InGaZnO₄ (IGZO) [P2/m], Al_{Zn}–Oᵢ pair, Ga and Zn ordered in rows, charge -1, C1 symmetry, local vibrational mode: the 3rd highest of 5 found about its light atoms, mostly of atoms other than the defect's O and Al; DFT-r2SCAN (remark: further local modes may be missing); normalised kinetic energy distribution (KED) weight of the O atom contributing more to the mode out of 2 nearby: 0.44; fraction of the mode's kinetic energy on an O atom 1.89 Å from the defect's Al (larger fraction of 2 such atoms): 0.30; fraction of the mode's kinetic energy on a nearby O atom (smaller contribution of 2 such atoms): 0.05; proportion of the vibrational mode's kinetic energy carried by an O neighbour 1.89 Å away from the Al of the defect (lesser share of 2 such neighbours): 0.04; KE(defect O)/KE(mode): 0.03
4H-silicon carbide [P6₃mc], B_{C}–Oᵢ pair, 4H polytype, charge +1, Cs symmetry, local vibrational mode: the 2nd highest of 4, an asymmetric Si-B-Si stretch; DFT-r2SCAN; KE(defect B)/KE(mode): 0.75; greater of the fractional contributions to the mode kinetic energy from the 2 Si neighbours 1.89 Å away from the B of the defect: 0.11; lower of the kinetic energy distribution (KED) fractions for the 2 silicon atoms 1.89 Å from the defect's boron: 0.11; angle between the c axis and the displacement of the defect B atom: 90 deg
m-hafnium oxide, Si_{Hf}–Nᵢ pair, charge +3, C1 symmetry, local vibrational mode: the 4th highest of 4; DFT-r2SCAN (remark: may lie within the host's longitudinal optical band); KE(defect Si)/KE(mode): 0.21; fraction of the mode's kinetic energy on one O atom 1.70 Å from the defect Si atom: 0.19; fraction of the mode's kinetic energy on one O atom 1.38 Å from the defect N atom: 0.09; fraction of the mode's kinetic energy on a nearby O atom: 0.06; fraction of the mode's kinetic energy on one O atom 1.72 Å from the defect Si atom: 0.05; fraction of the mode's kinetic energy on one O atom 1.44 Å from the defect N atom: 0.04
quartz (silica) [P3₂21], V_{O}–Hᵢ pair, charge -1, C1 symmetry, local vibrational mode: the 2nd highest of 2, in a phonon gap; DFT-r2SCAN; KE(defect H)/KE(mode): 0.32; normalised kinetic energy distribution (KED) weight of the O atom contributing more to the mode out of 2 nearby: 0.26; normalised kinetic energy distribution (KED) weight of the Si atom contributing more to the mode out of 2 nearby: 0.12; fraction of the mode's kinetic energy on a nearby O atom (smaller contribution of 2 such atoms): 0.10; fraction of the mode's kinetic energy on a nearby Si atom (smaller contribution of 2 such atoms): 0.07; squared amplitude of the normalized mass-weighted eigenvector on a Si atom 1.53 Å from the defect H: 0.02
InP (indium phosphide), point defect B_{In}, charge 0, Td symmetry, local vibrational mode: the 2nd highest of 2, 3-fold degenerate, in a phonon gap; DFT-r2SCAN; mode KE fraction on one P at 2.10 Å from defect B (max. of 4 values): 0.18; mode KE fraction on one P at 2.10 Å from defect B (2nd highest of 4 values): 0.17; kinetic energy fraction of the mode localised on the 3rd largest contributor of the 4 P neighbours at 2.10 Å from the defect B: 0.17; fraction of the mode's kinetic energy on a P atom 2.10 Å from the defect's B atom (4th largest fraction among 4 such atoms): 0.17; KE(defect B)/KE(mode): 0.11
β-silicon nitride [P6₃/m], C_{Si}–O_{N} pair, charge -1, C1 symmetry, local vibrational mode: the 2nd highest of 2, mainly a stretch of Si-C, in a phonon gap; DFT-r2SCAN (remark: may lie within the host's longitudinal optical band); squared amplitude of the normalized mass-weighted eigenvector on a Si atom 1.95 Å from the defect C: 0.03
alpha-Al2O3 [R-3c], Ca on Al's site next to interstitial H, charge 0, C1 symmetry, local vibrational mode: the highest of 2, mainly a stretch of O-H; DFT-r2SCAN; KE(defect H)/KE(mode): 0.94; fraction of the mode's kinetic energy on one O atom 0.98 Å from the defect H atom: 0.06; angle between the c axis and the displacement of the defect H atom: 39 deg
Si (silicon), N_{Si}–Cᵢ pair, charge -1, C1 symmetry, local vibrational mode: the 5th highest of 5; DFT-r2SCAN; KE(defect C)/KE(mode): 0.75; greater of the fractional contributions to the mode kinetic energy from the 2 Si neighbours 2.00 Å away from the C of the defect: 0.11; squared amplitude of the normalized mass-weighted eigenvector on a Si atom 1.75 Å from the defect N: 0.03; squared amplitude of the normalized mass-weighted eigenvector on a Si atom 1.96 Å from the defect C: 0.03; lower of the kinetic energy distribution (KED) fractions for the 2 silicon atoms 2.00 Å from the defect's carbon: 0.03; vibration angle of the defect's C atom from a ⟨110⟩ direction: 16 deg